## monoclinic HfO2 in P21/c, vacancy of O, on the O site with 4 Hf neighbours at a mean 2.20 Å, net spin 1 μB at charge -1 and 2 μB at charge -2
r2SCAN results
remark: the spin is unsure; one charge would lose its carrier to a band; from an extrapolated curve; such values missed their lab check
E_rel (q = -2, from the q = -1 geometry): 0.55 eV
dimensionless Huang–Rhys coupling constant S for the defect relaxing in charge state -2 from its charge -1 geometry: 15

## 4H-silicon carbide, H_i–P_Si pair, Si_h site, net magnetic moment 0 μB at q = +2 and 1 μB at q = +1, not the lowest-energy form but a metastable one at q = +2
DD-r²SCAN results
remark: one charge is never the lowest (negative U); the pair isn't bound at some charges; such values missed their lab check
E_rel (q = +2, from the q = +1 geometry): 1.37 eV

## silicon, Cl_i–Sb_Si pair, N↑ − N↓ equivalent to 1 μB at q = +1 and 0 μB at q = 0, higher-lying local minimum at q = 0
HSE06 results
remark: one charge is never the lowest (negative U); the pair isn't bound at some charges; such values missed their lab check
E_rel (q = +1, from the q = 0 geometry): 0.26 eV
E_rel (q = 0, from the q = +1 geometry): 0.27 eV

## β-Ga2O3 in C2/m, vacancy of O, on the O site with 3 Ga neighbours at a mean 1.91 Å, net spin 0 μB at charge +2 and 1 μB at charge +1, in a metastable form at charge +2
HSE06 results
remark: one charge is never the lowest (negative U); such values missed their lab check
E_rel (q = +2, from the q = +1 geometry): 1.84 eV

## β-silicon nitride, Fe_i, N↑ − N↓ equivalent to 3 μB at q = -1 and 2 μB at q = -2, higher-lying local minimum at q = -1
r2SCAN results
remark: a lower electronic state was found; such values missed their lab check
E_rel (q = -1, from the q = -2 geometry): 1.40 eV
dimensionless Huang–Rhys coupling constant S for the defect relaxing in charge state -1 from its charge -2 geometry: 36
1D effective phonon energy ħΩ, charge -1, -1/-2 CCD: 35 meV
E_rel (q = -2, from the q = -1 geometry): 1.71 eV
dimensionless Huang–Rhys coupling constant S for the defect relaxing in charge state -2 from its charge -1 geometry: 24
1D effective phonon energy ħΩ, charge -2, -1/-2 CCD: 67 meV

## gallium nitride, V_Ga–F_N pair, net magnetization 1 μB (q = 0), 0 μB (q = -1)
DD-r²SCAN results
remark: such values missed their lab check
E_rel (q = 0, from the q = -1 geometry): 0.60 eV
dimensionless Huang–Rhys coupling constant S for the defect relaxing in charge state 0 from its charge -1 geometry: 14
1D effective phonon energy ħΩ, charge 0, 0/-1 CCD: 37 meV
E_rel (q = -1, from the q = 0 geometry): 0.68 eV
dimensionless Huang–Rhys coupling constant S for the defect relaxing in charge state -1 from its charge 0 geometry: 15
1D effective phonon energy ħΩ, charge -1, 0/-1 CCD: 40 meV

## IGZO in P2/m, H_i–F_i pair, ordered-cation model, N↑ − N↓ equivalent to 1 μB at q = +1 and 0 μB at q = 0
r2SCAN results
remark: the same atoms are lower as another defect; one charge would lose its carrier to a band; from an extrapolated curve; such values missed their lab check
E_rel (q = +1, from the q = 0 geometry): 0.87 eV
dimensionless Huang–Rhys coupling constant S for the defect relaxing in charge state +1 from its charge 0 geometry: 36

## quartz (silica) in P3_221, Al_Si, net magnetization 2 μB (q = +1), 1 μB (q = 0)
r2SCAN results
remark: one charge would lose its carrier to a band; depends on the cell's size; from an extrapolated curve; such values missed their lab check
E_rel (q = +1, from the q = 0 geometry): 0.38 eV
dimensionless Huang–Rhys coupling constant S for the defect relaxing in charge state +1 from its charge 0 geometry: 4.8